First-principles data

crystal & symmetry & method & incompressibility [GPa] \\
\hline
ErWB4 & P6/mmm & r2SCAN & 251 \\
MoTc$_3$Zr$_2$ & Cmcm, orthorhombic & r2SCAN & 218 \\
Bi$_6$Te$_5$Zr & P$\bar{3}$m1, trigonal & r²SCAN+rVV10 & 30 \\
B$_4$CW$_5$ & P$\bar{4}$m2, tetragonal & r2SCAN & 363 \\
Cu$_4$Ge$_3$O$_8$ & R$\bar{3}$m, rhombohedral & r2SCAN & 159 \\
Lu$_5$N$_4$Y & R$\bar{3}$m, rhombohedral & PBEsol & 109 \\
Ag$_2$GeSeTe$_2$ & Cmc2$_1$, orthorhombic & r²SCAN+rVV10 & 48 \\
TlTbSe2 & R-3m & r²SCAN+rVV10 & 46 \\
SbSe$_3$Y & Pnma, orthorhombic & r2SCAN & 31 \\
CuK$_2$Sb$_2$Zn & P$\bar{6}$m2, hexagonal & r²SCAN+rVV10 & 32 \\
Ti4GeSi3 & P21/m & r2SCAN & 150 \\
AgGeLi & P6$_3$/mmc, hexagonal & PBEsol & 68 \\
InP4N6 & C2/m & r2SCAN & 75 \\
Ta2AsTe & P-6m2 & r²SCAN+rVV10 & 161 \\
chalcopyrite GaAlAs2 & I-42d & r2SCAN & 74 \\
F$_6$NOSb & P$\bar{1}$, triclinic & r²SCAN+rVV10 & 23 \\